DFT results

- C + Nb system (two neutral atoms in free space), lowest electronic state found, relative to the separate atoms: scalar-relativistic ωB97M-V (remark: not checked against measurements) interatomic potential at 0.125 Å 11345.6 eV, interatomic potential at 0.15 Å 8190.9 eV, interatomic potential at 0.2 Å 4793.9 eV, interatomic potential at 0.25 Å 3103.1 eV, interatomic potential at 0.3 Å 2066.2 eV, interatomic potential at 0.35 Å 1410.9 eV
- wurtzite AlN alloyed with Mg at 8.33% of the metal sites and O at 8.33% of the non-metal sites, stress-free, one quasi-random Al44Mg4N44O4 cell, lowest unconstrained path found for polarization reversal in 48 formula units: DFT (r2SCAN) (remark: not checked against measurements) switching barrier E_b 77.5 meV per formula unit